r2SCAN+rVV10 gives an adsorbed ruthenium cluster of 5 atoms on clean TiN(100) (unreacted with the surface) (remark: this method missed its lab check) an energy of the heaped or upright form less the flat-lying form of -0.86 eV.